compound; space group; method; remark; formation energy [eV atom⁻¹]
orthorhombic cobalt telluride (Co2Te); Cmcm, No. 63; MACE-MPA-0 (machine-learned potential); doubtful: it includes the strain energy of another functional's geometry; -0.04
monoclinic potassium pentaselenide; C2/m, No. 12; MS2; doubtful: it includes the strain energy of another functional's geometry; -0.65
Ti2PdRh5; I4/mmm; HSE06; doubtful: it includes the strain energy of another functional's geometry; -0.76
C18H14O2S2; P-1; mBEEF; doubtful: it includes the strain energy of another functional's geometry; -0.10
orthorhombic ZnHgCd2SeTe3; Pmm2, No. 25; r2SCAN; -; -0.50
monoclinic barium strontium cadmium telluride (BaSr2CdTe4); P2/m, No. 10; optB88-vdW; doubtful: it includes the strain energy of another functional's geometry; -1.39
tetragonal intermetallic LaAu4In2; I4/mmm, No. 139; N12; -; -0.48
tetragonal intermetallic Ti4AgAl5; P4/mmm, No. 123; OFR2; doubtful: it includes the strain energy of another functional's geometry; -0.37